Relaxed structures from a DFT study of these cases:
- N on Si's site with added H near the interface of Si3N4 on Si(001)
- N on Si's site near the interface of Si3N4 on Si(001)

They can include metastable forms and reference structures, such as a clean host or a free molecule. Learned potentials proposed many of the starting structures, and made any amorphous part.

A periodic cell (H18N73Si162, charge -1), relaxed in r2SCAN:
253
Lattice="11.5491 0 0 0 11.5491 0 0.5542 0.4135 28.1478" pbc="T T T"
N 6.836 3.524 0.01
Si 6.551 8.945 0.003
N 11.381 5.051 0.111
N 6.531 10.631 0.098
H 0.055 6.024 0.279
N 4.015 3.977 0.42
N 4.14 0.242 0.538
Si 9.71 0.442 0.767
Si 9.748 8.456 0.891
Si 9.901 4.555 0.984
Si 2.471 3.473 1.124
Si 5.614 3.795 1.188
Si 2.538 11.52 1.208
Si 2.849 7.686 1.357
Si 5.627 11.406 1.381
Si 5.248 7.81 1.55
Si 9.984 2.332 2.211
Si 2.15 5.627 2.386
Si 9.794 6.368 2.393
Si 5.909 5.772 2.523
Si 9.683 10.156 2.458
Si 5.997 1.896 2.556
Si 2.201 9.616 2.574
Si 2.293 1.793 2.689
Si 5.747 9.662 2.917
Si 8.059 2.088 3.719
Si 0.206 5.983 3.74
Si 0.229 2.082 3.794
Si 7.91 5.974 3.797
Si 0.141 9.808 3.779
Si 4.011 5.697 3.927
Si 7.874 9.773 3.938
Si 4.175 1.865 4.062
Si 3.887 9.667 4.231
Si 7.996 3.979 5.145
Si 0.225 0.145 5.213
Si 7.956 0.183 5.235
Si 0.238 4.014 5.154
Si 0.224 7.848 5.179
Si 4.121 3.841 5.346
Si 4.014 7.627 5.349
Si 7.908 7.813 5.259
Si 4.068 11.597 5.512
Si 2.135 3.914 6.612
Si 6.112 3.899 6.615
Si 9.892 3.923 6.574
Si 6.008 7.73 6.642
Si 9.867 7.753 6.592
Si 9.876 11.62 6.631
Si 2.09 7.74 6.653
Si 2.082 11.646 6.72
Si 6.085 11.624 6.713
Si 2.137 2.026 8.049
Si 9.9 2.003 8.003
Si 2.152 5.815 8.007
Si 6.102 5.805 8.003
Si 9.903 5.822 7.977
Si 6.062 9.643 8.02
Si 2.156 9.656 8.016
Si 9.89 9.655 8
Si 6.085 2.004 8.06
Si 4.142 5.793 9.304
Si 0.251 1.986 9.434
Si 4.111 1.988 9.379
Si 8.013 1.959 9.441
Si 0.255 5.787 9.386
Si 8.019 5.795 9.403
Si 0.265 9.604 9.403
Si 4.114 9.629 9.355
Si 7.977 9.602 9.402
Si 4.13 3.926 10.737
Si 4.178 7.666 10.71
Si 0.306 11.546 10.728
Si 4.134 11.552 10.696
Si 0.28 3.913 10.806
Si 8.014 3.892 10.82
Si 0.302 7.667 10.801
Si 8.035 7.689 10.816
Si 8.005 11.523 10.77
Si 2.239 3.917 12.148
Si 6.032 3.884 12.134
Si 2.291 7.567 12.108
Si 6.071 7.632 12.143
Si 2.243 11.497 12.092
Si 6.034 11.521 12.09
Si 9.971 11.476 12.111
Si 9.948 3.898 12.21
Si 9.964 7.711 12.229
Si 2.285 1.928 13.375
Si 5.972 1.918 13.423
Si 9.965 1.86 13.402
Si 2.393 9.489 13.388
Si 6.167 9.573 13.451
Si 5.999 5.739 13.62
Si 9.913 5.813 13.648
Si 10.152 9.633 13.624
Si 2.263 5.745 13.695
Si 7.969 1.896 14.608
Si 0.387 1.907 14.699
Si 4.261 9.487 14.832
Si 8.113 9.636 14.794
Si 4.09 1.882 14.892
Si 0.685 9.338 14.949
Si 7.929 5.753 14.981
Si 11.839 5.815 15.061
Si 4.164 5.643 15.209
N 0.767 0.759 15.917
Si 7.931 11.631 16.034
Si 7.846 3.657 16.112
Si 11.615 3.738 16.055
Si 4.07 11.414 16.13
Si 8.053 7.772 16.221
Si 1.736 10.914 16.359
Si 4.373 7.711 16.466
Si 3.965 3.557 16.628
Si 0.463 7.638 16.601
H 9.972 9.793 17.108
Si 9.716 3.15 17.385
Si 9.927 8.329 17.429
Si 11.67 0.721 17.498
Si 6.071 11.554 17.481
Si 6.311 8.383 17.623
Si 9.405 0.735 17.74
Si 6.142 3.107 17.674
Si 1.609 3.334 17.719
N 3.572 7.55 18.035
N 1.033 10.845 17.955
N 6.305 10.022 18.269
N 6.25 1.456 18.498
N 0.9 1.911 18.483
Si 1.963 7.766 18.611
N 9.778 4.105 18.9
N 6.642 4.261 18.925
N 1.277 4.614 18.87
N 6.127 7.304 18.967
H 6.943 10.101 19.086
N 4.089 5.168 19.338
Si 4.532 6.864 19.347
H 6.907 7.135 19.59
Si 1.064 10.384 19.614
Si 8.197 4.09 19.688
Si 11.309 4.399 19.771
Si 10.2 8.356 19.756
N 2.164 9.132 19.768
H 11.244 7.329 19.891
Si 9.705 11.15 19.86
Si 2.467 5.17 20.011
N 10.962 9.916 19.952
N 1.872 6.769 20.056
Si 0.542 1.535 20.164
Si 6.409 1.679 20.249
Si 5.358 4.325 20.154
N 10.518 0.95 20.52
N 8.34 10.524 20.521
H 9.846 1.699 20.676
N 7.801 2.649 20.661
N 5.088 2.748 20.682
N 0.429 3.107 20.727
N 1.513 11.716 20.704
H 3.918 10.402 20.809
N 9.042 7.843 20.986
Si 2.581 8.027 21.048
N 8.32 5.098 21.101
N 4.167 7.324 21.059
N 10.922 5.265 21.274
H 5.838 8.491 21.417
N 5.916 0.618 21.537
N 5.66 5.184 21.638
Si 8.149 9.3 21.631
N 2.874 4.691 21.675
H 6.48 5.775 21.673
Si 9.486 6.261 21.685
N 3.874 10.549 21.82
N 6.422 9.197 21.861
Si 8.229 3.653 22.023
Si 4.823 1.871 22.139
Si 11.179 3.69 22.084
Si 4.175 5.886 22.123
Si 2.556 11.663 22.111
N 3.091 1.762 22.277
Si 5.588 10.631 22.283
N 9.742 2.937 22.43
H 11.338 8.873 22.366
Si 2.417 3.313 22.703
N 2.206 8.291 22.675
H 10.914 11.688 22.767
N 11.136 8.018 22.878
N 0.767 3.197 23.22
N 8.831 9.552 23.292
N 9.219 6.443 23.434
Si 1.027 7.54 23.634
N 7.891 3.843 23.739
N 2.022 11.002 23.675
N 5.374 2.1 23.797
Si 9.716 8.121 23.805
N 10.813 11.58 23.779
N 8.171 1.003 23.859
Si 9.053 2.474 23.919
N 4.135 6.113 23.855
N 1.308 5.925 23.996
Si 2.572 9.375 23.999
N 5.953 10.918 23.993
N 3.063 3.676 24.246
H 4.3 7.972 24.163
Si 9.154 11.11 24.154
Si 6.529 0.952 24.427
H 0.524 5.462 24.449
Si 8.321 5.359 24.485
N 4.178 8.933 24.484
Si 2.756 5.329 24.686
Si 0.743 11.626 24.704
Si 11.949 2.836 24.821
N 6.981 6.349 24.874
Si 4.392 2.888 25.004
Si 5.409 5.745 24.96
N 1.347 8.547 25.023
N 10.244 2.571 25.074
Si 5.423 9.83 25.203
N 1.25 1.563 25.503
N 10.091 8.43 25.509
N 5.163 4.234 25.729
N 8.785 10.874 25.849
N 11.906 4.179 25.881
N 9.066 4.933 26.015
Si 11.674 9.07 26.114
N 11.908 10.752 26.074
N 6.54 1.049 26.182
Si 10.274 3.788 26.241
N 3.883 1.805 26.271
N 6.952 8.866 26.272
Si 8.805 9.251 26.315
N 2.755 5.405 26.443
Si 6.716 7.115 26.428
N 5.116 6.61 26.532
N 4.67 10.616 26.483
Si 2.269 1.762 26.91
H 3.912 10.113 26.925
Si 7.967 0.406 27.015
Si 4.989 0.68 26.953
Si 4.391 5.133 27.028
Si 1.382 4.629 27.142
H 10.24 3.294 27.619
Si 8.538 5.105 27.681
N 7.715 6.59 27.689
Si 11.994 11.074 27.757
N 9.001 1.329 27.915
N 2.028 3.227 27.916
N 11.621 9.239 27.917
N 8.844 8.997 28.027
N 2.02 11.912 27.965
H 7.75 2.976 28.112
H 8.322 7.318 28.059
H 3.002 8.25 28.076

A periodic cell (H18N73Si162, net moment 1 μB), relaxed in r2SCAN:
253
Lattice="11.5491 0 0 0 11.5491 0 0.5542 0.4135 28.1478" pbc="T T T"
N 6.844 3.54 0.019
Si 6.556 8.962 0.046
N 11.381 5.057 0.108
N 6.541 10.649 0.127
H 0.066 6.026 0.29
N 4.023 3.965 0.452
N 4.143 0.247 0.574
Si 9.702 0.453 0.822
Si 9.903 4.561 0.985
Si 9.719 8.468 0.958
Si 2.469 3.481 1.145
Si 5.624 3.801 1.206
Si 2.537 11.528 1.238
Si 2.822 7.71 1.335
Si 5.629 11.415 1.416
Si 5.218 7.821 1.549
Si 9.965 2.355 2.229
Si 2.125 5.652 2.36
Si 9.763 6.38 2.392
Si 5.886 5.79 2.52
Si 9.635 10.172 2.506
Si 5.988 1.907 2.572
Si 2.172 9.62 2.583
Si 2.269 1.804 2.7
Si 5.716 9.66 2.935
Si 8.036 2.112 3.729
Si 0.182 6.01 3.715
Si 0.205 2.1 3.795
Si 7.876 6.002 3.79
Si 0.108 9.821 3.788
Si 3.971 5.724 3.903
Si 7.825 9.782 3.975
Si 4.148 1.878 4.057
Si 3.849 9.671 4.242
Si 7.945 4.017 5.126
Si 0.2 4.05 5.118
Si 0.182 0.165 5.203
Si 7.904 0.209 5.237
Si 0.178 7.855 5.177
Si 4.06 3.866 5.306
Si 7.853 7.813 5.284
Si 3.965 7.629 5.356
Si 4.02 11.614 5.503
Si 9.851 3.968 6.52
Si 9.827 0.097 6.609
Si 2.081 3.945 6.574
Si 6.037 3.94 6.562
Si 9.82 7.757 6.593
Si 2.031 0.121 6.703
Si 6.027 0.107 6.704
Si 2.036 7.746 6.654
Si 5.943 7.72 6.668
Si 9.849 2.063 7.926
Si 2.066 2.067 8.004
Si 6.004 2.072 7.999
Si 2.082 5.813 8.001
Si 5.995 5.775 8.027
Si 9.839 5.819 7.972
Si 2.089 9.679 7.992
Si 5.99 9.668 7.996
Si 9.829 9.68 7.965
Si 4.036 2.059 9.316
Si 7.951 2.055 9.32
Si 4.038 9.667 9.328
Si 11.719 2.037 9.371
Si 7.937 5.743 9.379
Si 0.19 5.771 9.383
Si 4.025 5.771 9.355
Si 0.192 9.636 9.369
Si 7.911 9.627 9.353
Si 4.054 11.643 10.602
Si 7.924 11.646 10.586
Si 11.753 11.613 10.648
Si 0.22 7.681 10.737
Si 4.08 7.704 10.681
Si 7.921 7.663 10.706
Si 3.976 3.886 10.816
Si 11.747 3.897 10.826
Si 7.961 3.858 10.858
Si 5.998 11.666 11.912
Si 2.152 11.638 11.973
Si 9.814 11.562 11.957
Si 5.937 3.879 12.126
Si 2.187 7.625 12.069
Si 9.83 7.605 12.076
Si 5.997 7.666 12.07
Si 2.058 3.81 12.295
Si 9.918 3.813 12.289
Si 9.856 9.609 13.245
Si 2.233 9.662 13.197
Si 6.162 9.727 13.183
Si 5.84 1.919 13.428
Si 9.927 1.747 13.543
Si 2.171 5.79 13.626
Si 5.949 5.763 13.554
Si 9.872 5.797 13.624
Si 1.992 1.782 13.657
Si 4.24 9.797 14.411
Si 11.829 9.867 14.442
Si 7.849 1.881 14.591
Si 7.994 9.672 14.662
Si 11.703 0.681 14.923
Si 7.872 5.759 14.93
Si 3.949 1.88 14.969
Si 11.817 5.995 15.027
Si 4.093 5.726 15.08
Si 4.34 8.008 15.817
Si 8.01 11.621 16.002
Si 7.858 3.66 16.08
Si 11.732 3.851 16.119
Si 7.911 7.806 16.127
Si 0.376 8.215 16.164
Si 4.081 11.371 16.158
Si 3.983 3.66 16.602
N 11.552 0.42 16.692
Si 2.602 8.83 17.048
N 2.676 10.694 17.083
H 9.581 9.841 17.192
Si 9.895 0.711 17.332
Si 9.799 3.173 17.286
Si 9.829 8.362 17.323
Si 6.045 8.442 17.432
Si 6.125 11.575 17.427
Si 6.158 3.157 17.647
Si 1.793 3.323 17.775
Si 1.362 11.656 17.814
N 6.136 10.014 18.222
N 2.966 7.693 18.387
N 6.282 1.49 18.468
N 1.565 1.716 18.567
H 11.783 7.479 18.639
H 6.388 6.478 18.657
N 5.802 7.309 18.719
N 9.775 4.071 18.857
N 6.615 4.332 18.918
N 1.303 4.617 18.92
H 6.83 9.954 18.98
Si 4.258 6.949 19.344
Si 1.516 7.651 19.318
N 3.994 5.224 19.394
Si 9.849 11.199 19.5
Si 8.195 4.105 19.66
Si 11.298 4.357 19.745
Si 9.703 8.747 19.658
N 11.008 9.887 19.678
Si 1.056 10.432 19.876
Si 0.7 1.473 20.138
N 8.606 10.128 20.127
Si 6.391 1.721 20.218
Si 5.319 4.368 20.154
Si 2.426 5.105 20.198
N 10.577 0.941 20.315
N 1.882 9.051 20.3
H 9.946 1.729 20.437
N 7.804 2.656 20.612
N 1.751 6.62 20.628
N 5.079 2.769 20.679
N 0.428 3.042 20.659
H 3.927 10.406 20.914
N 9.151 7.802 21.003
N 1.453 11.693 21.019
N 8.353 5.09 21.077
N 4.18 7.32 21.131
H 5.99 8.654 21.187
N 10.93 5.197 21.256
Si 2.616 7.965 21.407
N 5.967 0.633 21.525
N 5.722 5.183 21.631
H 6.489 5.842 21.573
Si 8.242 9.264 21.625
Si 9.533 6.214 21.679
N 2.995 4.564 21.766
N 6.527 9.275 21.792
N 3.933 10.53 21.928
Si 8.26 3.639 21.991
Si 11.209 3.611 22.048
Si 4.872 1.884 22.161
Si 4.246 5.843 22.174
Si 5.647 10.658 22.323
Si 2.615 11.62 22.316
N 3.159 1.716 22.367
N 9.759 2.871 22.386
H 11.501 8.898 22.489
Si 2.475 3.253 22.794
H 11.01 11.639 22.814
N 11.252 8.05 22.987
N 2.352 8.239 23.006
N 0.797 3.151 23.203
N 8.915 9.595 23.233
N 9.264 6.463 23.421
N 7.948 3.861 23.707
N 5.424 2.102 23.823
Si 1.08 7.529 23.839
Si 9.78 8.137 23.816
N 10.868 11.565 23.822
N 8.204 1.007 23.866
Si 9.084 2.481 23.903
N 4.191 6.055 23.895
N 2.099 10.954 23.872
N 6.024 10.9 24.026
N 1.343 5.893 24.057
H 4.402 7.982 24.223
Si 9.2 11.134 24.181
N 3.066 3.634 24.341
Si 2.646 9.339 24.284
Si 6.57 0.952 24.462
H 0.574 5.398 24.502
Si 8.361 5.373 24.48
Si 2.8 5.303 24.735
N 4.271 8.89 24.661
Si 11.976 2.828 24.825
Si 0.763 11.611 24.802
N 7.018 6.354 24.884
Si 5.461 5.714 25.003
N 10.269 2.579 25.056
Si 4.429 2.867 25.055
N 1.378 8.509 25.256
Si 5.528 9.823 25.287
N 1.258 1.562 25.544
N 10.082 8.445 25.535
N 5.206 4.209 25.773
N 11.931 4.168 25.889
N 8.783 10.878 25.856
N 9.088 4.929 26.011
N 6.563 1.065 26.209
Si 10.296 3.783 26.242
Si 11.651 9.079 26.236
N 11.855 10.764 26.16
N 3.901 1.792 26.307
N 6.968 8.877 26.285
Si 8.805 9.263 26.348
Si 6.749 7.116 26.447
N 2.789 5.402 26.483
N 4.723 10.63 26.522
N 5.165 6.581 26.566
Si 2.282 1.764 26.945
Si 7.983 0.417 27.044
Si 5.013 0.688 26.997
H 4.019 10.09 27.006
Si 4.42 5.118 27.065
Si 1.399 4.629 27.159
H 10.251 3.277 27.613
Si 8.558 5.106 27.683
N 7.762 6.605 27.695
Si 11.987 11.092 27.84
N 9.029 1.336 27.923
N 2.035 3.228 27.936
N 11.605 9.252 28.012
N 2.023 11.916 27.994
H 7.75 2.99 28.117
H 8.365 7.329 28.076
H 2.989 8.295 28.053
N 8.841 9.019 28.057

A periodic cell (H18N73Si162, charge -1), relaxed in HSE06:
253
Lattice="11.5491 0 0 0 11.5491 0 0.5542 0.4135 28.1478" pbc="T T T"
N 6.85 3.538 0.025
Si 6.548 8.953 0.03
N 11.388 5.036 0.123
N 6.527 10.637 0.121
H 0.052 6.012 0.281
N 4.028 3.968 0.451
N 4.136 0.243 0.57
Si 9.691 0.443 0.824
Si 9.715 8.47 0.945
Si 9.904 4.55 0.986
Si 2.477 3.48 1.142
Si 5.626 3.8 1.205
Si 2.532 11.526 1.234
Si 2.828 7.704 1.355
Si 5.62 11.406 1.41
Si 5.222 7.815 1.557
Si 9.96 2.345 2.231
Si 2.13 5.644 2.364
Si 9.768 6.374 2.386
Si 5.889 5.784 2.523
Si 9.636 10.165 2.505
Si 5.984 1.9 2.569
Si 2.178 9.621 2.589
Si 2.27 1.801 2.698
Si 5.716 9.657 2.935
Si 8.032 2.102 3.731
Si 0.185 6.002 3.716
Si 0.204 2.094 3.794
Si 7.882 5.995 3.789
Si 0.111 9.815 3.79
Si 3.975 5.717 3.904
Si 7.827 9.776 3.976
Si 4.149 1.872 4.059
Si 3.853 9.668 4.248
Si 0.2 4.043 5.121
Si 7.947 4.009 5.127
Si 0.184 0.159 5.206
Si 7.906 0.202 5.24
Si 0.182 7.848 5.178
Si 4.063 3.86 5.31
Si 7.857 7.804 5.282
Si 3.967 7.622 5.354
Si 4.023 11.61 5.509
Si 9.853 3.96 6.524
Si 2.083 3.938 6.578
Si 6.04 3.933 6.566
Si 9.822 7.749 6.594
Si 9.829 11.638 6.613
Si 2.032 0.115 6.708
Si 6.031 0.098 6.71
Si 2.04 7.738 6.656
Si 5.946 7.708 6.664
Si 9.852 2.054 7.931
Si 2.067 2.06 8.009
Si 6.008 2.065 8.003
Si 2.084 5.807 8.007
Si 5.999 5.767 8.032
Si 9.841 5.811 7.977
Si 2.092 9.67 7.995
Si 5.995 9.652 7.993
Si 9.833 9.67 7.969
Si 4.04 2.05 9.321
Si 7.954 2.047 9.326
Si 4.047 9.651 9.327
Si 11.721 2.027 9.379
Si 7.94 5.735 9.388
Si 0.191 5.766 9.389
Si 4.029 5.762 9.362
Si 0.195 9.626 9.374
Si 7.912 9.612 9.353
Si 4.062 11.625 10.597
Si 7.926 11.631 10.58
Si 0.222 7.674 10.748
Si 4.079 7.694 10.692
Si 7.931 7.654 10.719
Si 11.757 11.6 10.654
Si 3.975 3.876 10.824
Si 11.749 3.891 10.83
Si 7.969 3.849 10.866
Si 6.004 11.66 11.913
Si 2.168 11.625 11.967
Si 9.809 11.551 11.955
Si 5.941 3.874 12.13
Si 2.186 7.614 12.085
Si 9.837 7.595 12.098
Si 6 7.66 12.078
Si 2.058 3.806 12.304
Si 9.925 3.81 12.301
Si 2.219 9.655 13.202
Si 6.168 9.726 13.189
Si 9.874 9.607 13.256
Si 5.846 1.913 13.435
Si 9.945 1.736 13.525
Si 1.989 1.768 13.631
Si 2.147 5.782 13.646
Si 5.953 5.758 13.562
Si 9.9 5.785 13.65
Si 4.234 9.794 14.404
Si 11.833 9.911 14.473
Si 7.869 1.89 14.584
Si 8.005 9.676 14.666
Si 11.713 0.757 14.911
Si 7.882 5.75 14.931
Si 3.94 1.883 14.96
Si 4.087 5.716 15.076
Si 11.821 5.921 15.098
Si 4.331 8.007 15.812
Si 11.743 3.653 15.963
Si 8.025 11.634 16.001
Si 7.886 3.655 16.094
Si 7.916 7.805 16.125
Si 0.381 8.203 16.14
Si 4.079 11.371 16.15
Si 3.956 3.662 16.602
N 11.559 0.439 16.676
Si 2.591 8.848 17.037
N 2.678 10.705 17.079
H 9.574 9.855 17.198
Si 9.912 0.747 17.324
Si 9.857 3.206 17.281
Si 9.84 8.377 17.311
Si 6.041 8.446 17.417
Si 6.129 11.583 17.414
Si 6.154 3.16 17.638
Si 1.714 3.34 17.74
Si 1.356 11.673 17.797
N 6.149 10.02 18.2
N 2.971 7.704 18.378
N 6.274 1.495 18.466
N 1.554 1.723 18.563
H 11.785 7.499 18.624
H 6.383 6.493 18.658
N 5.793 7.319 18.711
N 9.771 4.081 18.867
N 6.612 4.331 18.918
N 1.295 4.623 18.928
H 6.853 9.958 18.945
Si 4.252 6.956 19.336
Si 1.522 7.661 19.301
N 3.992 5.231 19.394
Si 9.872 11.195 19.475
Si 9.717 8.745 19.648
Si 8.195 4.107 19.655
Si 11.294 4.36 19.741
N 11.022 9.88 19.67
Si 1.064 10.438 19.859
Si 0.703 1.477 20.12
Si 5.317 4.374 20.148
N 8.628 10.124 20.115
Si 6.385 1.737 20.209
Si 2.42 5.11 20.186
N 10.587 0.929 20.315
N 1.893 9.059 20.29
H 9.956 1.716 20.428
N 7.797 2.667 20.615
N 1.751 6.63 20.616
N 5.075 2.776 20.682
N 0.42 3.041 20.657
H 3.912 10.376 20.933
N 9.162 7.809 21.005
N 1.465 11.698 21.004
N 8.347 5.096 21.078
N 4.177 7.323 21.129
H 6.004 8.676 21.179
N 10.924 5.195 21.262
Si 2.611 7.965 21.393
N 5.966 0.649 21.526
N 5.716 5.185 21.627
H 6.489 5.833 21.57
Si 8.256 9.274 21.61
Si 9.531 6.216 21.678
N 2.989 4.574 21.762
N 6.539 9.299 21.78
N 3.937 10.542 21.939
Si 8.261 3.646 21.987
Si 11.203 3.611 22.04
Si 4.87 1.89 22.158
Si 4.238 5.845 22.16
Si 5.652 10.674 22.316
Si 2.613 11.631 22.304
N 3.158 1.725 22.369
N 9.755 2.87 22.384
H 11.496 8.862 22.452
Si 2.47 3.262 22.784
H 10.997 11.658 22.817
N 11.249 8.039 22.986
N 2.345 8.245 22.995
N 0.794 3.164 23.2
N 8.92 9.604 23.226
N 9.25 6.473 23.42
N 7.954 3.865 23.706
N 5.42 2.101 23.825
Si 1.081 7.533 23.836
Si 9.775 8.143 23.803
N 10.859 11.581 23.824
N 8.203 1.014 23.879
Si 9.086 2.486 23.9
N 4.19 6.054 23.889
N 2.088 10.966 23.86
N 6.028 10.901 24.023
N 1.349 5.901 24.074
H 4.384 7.99 24.225
Si 9.195 11.137 24.181
N 3.059 3.631 24.338
Si 2.636 9.354 24.263
Si 6.567 0.953 24.463
H 0.582 5.404 24.516
Si 8.361 5.375 24.477
Si 2.805 5.3 24.733
N 4.259 8.901 24.657
Si 11.981 2.838 24.82
Si 0.757 11.622 24.795
N 7.013 6.343 24.891
N 10.274 2.595 25.05
Si 5.452 5.712 24.999
Si 4.421 2.862 25.05
N 1.37 8.526 25.241
Si 5.523 9.827 25.278
N 1.255 1.568 25.544
N 10.077 8.455 25.524
N 5.193 4.208 25.768
N 11.933 4.172 25.893
N 8.771 10.876 25.854
N 9.09 4.937 26.011
N 6.557 1.06 26.21
Si 10.297 3.789 26.24
Si 11.641 9.094 26.218
N 11.848 10.776 26.154
N 3.898 1.785 26.305
N 6.962 8.871 26.284
Si 8.798 9.262 26.341
Si 6.745 7.108 26.446
N 2.789 5.397 26.485
N 4.726 10.625 26.522
N 5.16 6.575 26.561
Si 2.282 1.761 26.943
Si 7.974 0.409 27.045
Si 5.011 0.682 26.995
H 4.01 10.088 26.989
Si 4.417 5.112 27.062
Si 1.404 4.621 27.162
H 10.236 3.269 27.609
Si 8.557 5.105 27.68
N 7.754 6.602 27.699
Si 11.977 11.094 27.833
N 9.016 1.321 27.932
N 2.046 3.224 27.936
N 8.834 9.012 28.048
N 11.594 9.262 27.995
N 2.013 11.916 27.994
H 7.756 2.99 28.123
H 8.359 7.329 28.068
H 2.995 8.289 28.074
